Formula; Space group; System; Functional; Remark; Theoretical absorber band gap in the cell [eV]
Zn2MgSe3; Imm2; light: 450, lifetime: 1, gap: HSE06, bands: semilocal, shift: -0.1; HSE06, with r2SCAN's spin-orbit correction and a shift set by hand; with an input set by hand; 2.55
RhSCl; P3m1; -; HSE06, with r2SCAN's spin-orbit correction; -; 2.48